Simulation summary

C8H10ClN3O (P-1, No. 2) by r2SCAN+rVV10 => field gradient Vzz (O) -14.5 ×10²¹ V/m², field gradient's asymmetry (O) 0.84, quadrupole coupling size (O) 8.95 MHz, highest NQR line (O) 2.43 MHz, field gradient Vzz (Cl) 2.87 ×10²¹ V/m², field gradient's asymmetry (Cl) 0.96
K3TlIn2I6 (C2/m, No. 12) by r2SCAN+rVV10 => formation energy -1.11 eV per atom